With r2SCAN meta-GGA, we obtain for a Ga atom (bonded to 4 O; to 5 O without the defect; 2.29 Å from the defect) at an O vacancy (charge +2; the missing O was bonded to 1 In, 1 Ga and 1 Zn; nearest metals Zn at 2.0 Å, Ga at 2.3 Å, In at 2.5 Å, Ga at 3.1 Å and Ga at 3.3 Å) in amorphous InGaZnO₄ (a-InGaZnO₄) (remark: not checked against measurements; a learned potential made the glass; without the cell's charged background, about 0.2 eV higher per unit of positive charge; with the core hole its sign may differ) an initial-state contribution to the Ga 1s binding energy shift from the average over Ga atoms in the defect-free film of 0.34 eV and a ΔE_B(Ga 1s, initial state) with respect to the same site in the defect-free cell of 0.51 eV.